First-principles data

With r²SCAN, we obtain for Mn at the Σ7 (0001) twist grain boundary in hcp Ru (one solute atom per 1.33 nm²) (remark: not checked against measurements) a solute energy at the most stable free-surface site on either side of the fracture, relative to substitutional solution in bulk Ru (negative = segregates) of -0.70 eV.